ordered GaP0.2As0.8 in No. 44 | DFT (PBEsol) | compression modulus 72 GPa
CsRbPtH2 in No. 160 | DFT-LDA | compression modulus 17 GPa
In4Ga2AlAsSb6 in Cm | PET-MAD-S 1.6 (machine-learned potential) | compression modulus 47 GPa
ordered NiIn0.25Al0.75 in No. 123 | PET-OMat-S (machine-learned potential) | compression modulus 143 GPa
Mo2Ga in No. 139 | DFT (PBEsol) | compression modulus 216 GPa
Au2Cu2SnSb in No. 160 | DFT (PBEsol) | compression modulus 98 GPa
VAu3 in No. 139 | DFT (PBEsol) (remark: not the ground state) | compression modulus 167 GPa
Al4NP2As in No. 160 | DFT-LDA | compression modulus 95 GPa
BaLu2As2 in No. 139 | DFT (PBEsol) | compression modulus 39 GPa
Ca2YZn3 in No. 123 | PET-MAD-S 1.6 (machine-learned potential) | compression modulus 44 GPa
TiGe3O8 in No. 21 | r2SCAN meta-GGA | compression modulus 197 GPa
Nb4Ru in No. 69 | PET-OMat-S (machine-learned potential) | compression modulus 188 GPa
Mn2FeGe in No. 216 | PET-OMat-S (machine-learned potential) | compression modulus 213 GPa
Pt3Pd3GeSi2 in P-62m | DFT (PBEsol) | compression modulus 210 GPa
BiP5 in No. 8 | rev-vdW-DF2 | compression modulus 35 GPa
Zn3S2Te in No. 160 | Stillinger-Weber (force field) | compression modulus 106 GPa
PtSn2 in No. 58 | DFT (PBEsol) | compression modulus 80 GPa
BeZn3Hg2S5Se in Cm | PET-MAD-S 1.6 (machine-learned potential) | compression modulus 66 GPa
Ti2PdN in No. 160 | DFT (PBEsol) | compression modulus 202 GPa
LiCaBO3 in P-1 | MACE-MPA-0+D3(BJ) (machine-learned potential) | compression modulus 83 GPa
ordered Na0.5Li0.5BeP in No. 164 | DFT (PBEsol) | compression modulus 55 GPa
Mo3Nb3Pt2 in No. 155 | DFT (PBEsol) | compression modulus 251 GPa
LaSc2Cu in No. 99 | SevenNet-l3i5 (machine-learned potential) | compression modulus 46 GPa
Rb2GaF5 in P4/mmm | PET-MAD-S 1.6 (machine-learned potential) | compression modulus 29 GPa
Ti6BSb2 in No. 189 | HSE06 hybrid DFT | compression modulus 139 GPa
3C-GeC | PET-OMAD-S (machine-learned potential) | compression modulus 178 GPa
Y6Al2C in Fm-3m | DFT (PBEsol) | compression modulus 63 GPa
HfMoTi2N4 in No. 25 | PET-MAD-S 1.6 (machine-learned potential) | compression modulus 255 GPa
Nb2WMo3 in Cmm2 | DFT (PBEsol) | compression modulus 250 GPa
MgYRh4 in No. 216 | PET-OMAD-S (machine-learned potential) | compression modulus 165 GPa
CaAl2Si2O8 in No. 147 | DFT (PBEsol) | compression modulus 103 GPa; vs experimental value: CaAl2Si2O8 (anorthite, P-1): bulk modulus = 84.2 GPa (298 K, adiabatic, Voigt-Reuss-Hill average)
GaB4As4Sb in No. 82 | PET-OMAD-S (machine-learned potential) | compression modulus 111 GPa